compound, space group, case, functional, remark, result
orthorhombic NiGe, Pnma, -, DFT (PBE), -, electronic density of states near the Fermi level (within about 0.2 eV) 0.290 states/eV per atom
Si2CGe(11-20) surface, "R3m, rhombohedral", t_film = 6.8 Å, r2SCAN meta-GGA, -, electronic density of states near the Fermi level (within about 0.2 eV) 0.220 states/eV per atom
Hf5NbC6, C2/m, "(010) surface, 14.7 Å film", DFT (PBE), -, electronic density of states near the Fermi level (within about 0.2 eV) 0.291 states/eV per atom
CuSe2, "Pnnm, orthorhombic", -, rVV10, -, electronic density of states near the Fermi level (within about 0.2 eV) 0.475 states/eV per atom
dhcp K(10-10) surface, -, t_film = 4.1 Å, r2SCAN meta-GGA, -, electronic density of states near the Fermi level (within about 0.2 eV) 0.791 states/eV per atom
Pd2GeSi(100) surface, "Pmn21, orthorhombic", t_film = 6.9 Å, r2SCAN meta-GGA, -, electronic density of states near the Fermi level (within about 0.2 eV) 0.338 states/eV per atom
C49 ZrSi2(001) surface, -, t_film = 7.3 Å, r2SCAN+rVV10, doubtful, electronic density of states near the Fermi level (within about 0.2 eV) 0.355 states/eV per atom
Fe, -, "(001)-oriented film, ~8 Å thick, outermost Fe replaced by Ni", DFT (PBE), "doubtful: the cells may be in different spin or electronic states, so their differences needn't come from the stated change", electronic density of states near the Fermi level (within about 0.2 eV) 0.986 states/eV per atom
orthorhombic PtSi(001) surface, -, t_film = 9.0 Å, DFT (PBEsol), -, electronic density of states near the Fermi level (within about 0.2 eV) 0.438 states/eV per atom
TiIrO4, -, "(100) film, about 10 Å thick ({110} on the underlying tetragonal axes)", vdW-DF-C09, -, electronic density of states near the Fermi level (within about 0.2 eV) 0.603 states/eV per atom
NbZrS2Te2, "P2/m, monoclinic", -, rev-vdW-DF2, -, electronic density of states near the Fermi level (within about 0.2 eV) 0.533 states/eV per atom
ScV4N5(101) surface, "P4/mmm, tetragonal", t_film = 11.3 Å, DFT (PBE), "doubtful: the cells may differ in a second way, such as a distortion that only some of them made, so their differences needn't come from the stated change", electronic density of states near the Fermi level (within about 0.2 eV) 0.550 states/eV per atom
Fe3Co2, -, "(0001)-oriented film, film thickness ~8 Å, {111}-oriented with respect to the parent cubic axes, Pt in place of the outermost Co", DFT (PBE), -, electronic density of states near the Fermi level (within about 0.2 eV) 0.855 states/eV per atom; spin polarization near EF -63.17 %; maximum site-projected spin moment 2.873 Bohr magnetons
Fe2CoNiB2(110) surface, "Fmm2, orthorhombic", t_film = 5.4 Å, DFT (PBEsol), -, electronic density of states near the Fermi level (within about 0.2 eV) 0.809 states/eV per atom; spin polarization near EF -52.41 %; maximum site-projected spin moment 2.885 Bohr magnetons
CrB(001) surface, "Cmcm, orthorhombic", t_film = 10.1 Å, DFT (PBEsol), -, electronic density of states near the Fermi level (within about 0.2 eV) 0.726 states/eV per atom; spin polarization near EF 5.83 %
Mo4GaS8, F-43m, "(001) surface, 14.5 Å film", AM05, -, electronic density of states near the Fermi level (within about 0.2 eV) 0.540 states/eV per atom; maximum site-projected spin moment 0.003 Bohr magnetons